Calculated properties

We ran r²SCAN on orthorhombic Mo2CoB2 in Immm and found that its abs. cross section per particle volume (small sphere in water, 400–700 nm) is 11 μm²/μm³ and its abs. cross section per particle volume (small sphere in water, 700–1350 nm) is 3.8 μm²/μm³.

When orthorhombic Co2PdPt in Cmmm is calculated with r²SCAN, the abs. cross section per particle volume (small sphere in water, 400–700 nm) is 14 μm²/μm³ and the abs. cross section per particle volume (small sphere in water, 700–1350 nm) is 3.8 μm²/μm³.

We ran r²SCAN on tetragonal Ti5NbRu4 in P4/mmm and found that its abs. cross section per particle volume (small sphere in water, 400–700 nm) is 7.7 μm²/μm³ and its abs. cross section per particle volume (small sphere in water, 700–1350 nm) is 3.9 μm²/μm³.

We ran r²SCAN on tetragonal La2Ni3AuSi4 in P-4m2 and found that its abs. cross section per particle volume (small sphere in water, 400–700 nm) is 17 μm²/μm³ and its abs. cross section per particle volume (small sphere in water, 700–1350 nm) is 7.5 μm²/μm³.

We ran r2SCAN+rVV10 on tetragonal Y4Bi2N in I4/mmm and found that its abs. cross section per particle volume (small sphere in water, 400–700 nm) is 14 μm²/μm³ and its abs. cross section per particle volume (small sphere in water, 700–1350 nm) is 12 μm²/μm³.

When La3Au4Zn4 in Immm is calculated with r²SCAN, the abs. cross section per particle volume (small sphere in water, 400–700 nm) is 21 μm²/μm³ and the abs. cross section per particle volume (small sphere in water, 700–1350 nm) is 5.0 μm²/μm³.

When orthorhombic Ca3Ag2Au9 in Immm is calculated with r²SCAN, the abs. cross section per particle volume (small sphere in water, 400–700 nm) is 30 μm²/μm³ and the abs. cross section per particle volume (small sphere in water, 700–1350 nm) is 4.1 μm²/μm³.

When tetragonal LaMg4In2 in P4_2/mnm is calculated with r²SCAN, the abs. cross section per particle volume (small sphere in water, 400–700 nm) is 16 μm²/μm³ and the abs. cross section per particle volume (small sphere in water, 700–1350 nm) is 4.1 μm²/μm³.

We ran r²SCAN on tetragonal AcZnAl3 in I4mm and found that its abs. cross section per particle volume (small sphere in water, 400–700 nm) is 9.4 μm²/μm³ and its abs. cross section per particle volume (small sphere in water, 700–1350 nm) is 4.2 μm²/μm³.

When RaNiH4 in Cmcm is calculated with r²SCAN, the abs. cross section per particle volume (small sphere in water, 400–700 nm) is 11 μm²/μm³ and the abs. cross section per particle volume (small sphere in water, 700–1350 nm) is 2.5 μm²/μm³.

When tetragonal TaAuAl in I4mm is calculated with r²SCAN, the abs. cross section per particle volume (small sphere in water, 400–700 nm) is 12 μm²/μm³ and the abs. cross section per particle volume (small sphere in water, 700–1350 nm) is 4.2 μm²/μm³.

When monoclinic Cu2Si in C2/m is calculated with r²SCAN, the abs. cross section per particle volume (small sphere in water, 400–700 nm) is 13 μm²/μm³ and the abs. cross section per particle volume (small sphere in water, 700–1350 nm) is 4.0 μm²/μm³.